Simulation summary

compound, symmetry, system, theory, result
Ca2ZnO3, Cc, -, r2SCAN+D4, effective mass of electrons 0.41 m_e
ScSbTi4O11, Cm, -, GGA-PBEsol, V/N 11.9 Å^3/atom
Sc2TiN, Immm, -, HSE, lowest zone-centre optic mode frequency (negative when imaginary) 217.3 cm-1
ZrTi3Si4, Cm, -2% uniaxial strain along [100], MACE-MPA-0 (machine-learned potential), V/N 15.5 Å^3/atom
Fr2RbBiH6, Fm-3m, -, GGA-PBEsol, formation energy per atom 0.02 eV atom⁻¹
Hf2GaN, R3m, -, LDA, electronic density of states near the Fermi level (within about 0.2 eV) 0.348 states/eV per atom; ⟨vF⟩ 5.051 10⁵ m/s
Au3PO4, P-3m1, -, r2SCAN+D3(BJ), lowest zone-centre optic mode frequency (negative when imaginary) -109.3 cm-1
Ca2Al2O5, Fmmm, -, SCAN+rVV10, V/N 11.3 Å^3/atom
In4AsPSb2, Cm, -, r²SCAN, lowest zone-centre optic mode frequency (negative when imaginary) 36.41 cm-1
Ti4MoS5Se5, P3m1, -, r²SCAN, electronic density of states near the Fermi level (within about 0.4 eV) 0.343 states/eV per atom
KZnSO4F, C2/c, -, GGA-PBEsol, effective mass of electrons 0.54 m_e
ScYPtGa, Amm2, -, HSE, V/N 21.1 Å^3/atom